Calculated properties

[hybrid DFT (HSE06)] HgGa2O4 (Fd-3m): mean atomic volume = 12 Å3/atom
[r2SCAN+rVV10] Pb2Pa2O7 (Fd-3m): mean atomic volume = 17 Å3/atom
[DFT (r2SCAN)] Y3CoSi4 (P-62c): mean atomic volume = 20 Å3/atom
[DFT (PBEsol)] CsRbSiTe3 (P-1): mean atomic volume = 42 Å3/atom
[r2SCAN+rVV10] MnVW4Se12 (P1): mean atomic volume = 21 Å3/atom
[r2SCAN+rVV10] GeSbTe2I (R-3m): mean atomic volume = 32 Å3/atom
[DFT (r2SCAN)] W2Ge (P4/mmm): mean atomic volume = 15 Å3/atom
[DFT (r2SCAN)] Sr3Al2N4 (Pnna): mean atomic volume = 16 Å3/atom